Simulation summary

KNaCu2TeSe (space group P3m1), 1 + 1 superlattice; DFT-PBEsol; isotropic shear modulus μ (Hill approximation) 21.10 GPa; Hill-averaged Young's modulus 53.30 GPa; Γ-point frequency of the computational cell's topmost phonon branch 227.0 cm-1; Poisson's ratio (Voigt–Reuss–Hill average) 0.263; polycrystalline longitudinal sound velocity 3.765 km/s; shear sound speed (polycrystalline) 2.135 km/s